Computed values

[HSE06] 4H-SiC (space group P63mc), P on C's site next to Ti on Si's site, 4H polytype, charge 0, spin 1/2, on the quasi-cubic site of C and the quasi-cubic site of Si, about Cs symmetry, nucleus: C with 3 Si at 1.83 to 1.84 Å and 1 Ti at 2.04 Å, 2.04 Å from the atom with the most spin, mean of 2 alike (remark: not fully relaxed): principal ¹³C hyperfine value (smallest in size) = -2.92 MHz, principal ¹³C hyperfine value (middle in size) = -8.92 MHz, principal ¹³C hyperfine value (largest in size) = -11.1 MHz, core-polarization part of the isotropic ¹³C hyperfine coupling = -0.98 MHz
[HSE06] cubic diamond (C), Os(C), charge -1, spin 1/2, about C3v symmetry, nucleus: C with 3 C at 1.49 to 1.52 Å and 1 Os at 1.85 Å, 1.85 Å from the atom with the most spin, mean of 3 alike: principal ¹³C hyperfine value (smallest in size) = 1.20 MHz, principal ¹³C hyperfine value (middle in size) = -4.87 MHz, principal ¹³C hyperfine value (largest in size) = -6.13 MHz, core-polarization part of the isotropic ¹³C hyperfine coupling = -1.63 MHz